{"formula": "InSbGeTe₄", "sg": "R3m", "case": "two-dimensional crystal, 1 ML", "xc": "rev-vdW-DF2", "formation energy [eV atom⁻¹]": -0.11}
{"formula": "RhCo2Ni", "sg": "I4/mmm", "xc": "DFT-LDA", "remark": "doubtful: it includes the strain energy of another functional's geometry", "formation energy [eV atom⁻¹]": 0.10}
{"formula": "MgZrTiO₅", "sg": "Cmc2₁", "xc": "DFT (PBEsol)", "formation energy [eV atom⁻¹]": -3.16}
{"formula": "IrRhAl2", "sg": "Fm-3m", "xc": "r2SCAN meta-GGA", "formation energy [eV atom⁻¹]": -1.11}
{"formula": "Fe₄Co₃", "sg": "R3̄m", "xc": "PET-OMat-S (machine-learned potential)", "formation energy [eV atom⁻¹]": -0.05}
{"formula": "BaAg₅Ga₂", "sg": "Immm", "xc": "r2SCAN+D4", "formation energy [eV atom⁻¹]": -0.13}
{"formula": "ZrTe", "sg": "P4/nmm", "case": "two-dimensional crystal, 1 ML", "xc": "r2SCAN+D3(BJ)", "formation energy [eV atom⁻¹]": -0.90}
{"formula": "BaSbSe₂F", "sg": "P2₁/c", "case": "two-dimensional crystal, 1 ML", "xc": "rVV10", "formation energy [eV atom⁻¹]": -1.75}
{"formula": "CaFeCoC₂", "sg": "I4̄m2", "xc": "r2SCAN meta-GGA", "formation energy [eV atom⁻¹]": -0.07}
{"formula": "ThNiPb", "sg": "F4̄3m", "xc": "DFT-LDA", "remark": "doubtful: it includes the strain energy of another functional's geometry", "formation energy [eV atom⁻¹]": -0.51}
{"formula": "Ca₃ScNBiSb", "sg": "C2/c", "xc": "GAM", "formation energy [eV atom⁻¹]": -0.64}
{"formula": "V₂Co₃Ni", "sg": "C2", "xc": "DFT (PBEsol)", "formation energy [eV atom⁻¹]": -0.14}
{"formula": "K₅H₃F₂", "sg": "C2/m", "xc": "r2SCAN meta-GGA", "formation energy [eV atom⁻¹]": -1.35}
{"formula": "TiSiO₄", "sg": "Pmmm", "xc": "DFT (PBEsol)", "formation energy [eV atom⁻¹]": -2.89}
{"formula": "Sr₄Sb₂O", "sg": "I4mm", "xc": "DFT (PBEsol)", "formation energy [eV atom⁻¹]": -1.62}
{"formula": "ScZr₂Zn₃", "sg": "P4/mmm", "xc": "PET-MAD-S 1.6 (machine-learned potential)", "formation energy [eV atom⁻¹]": -0.36}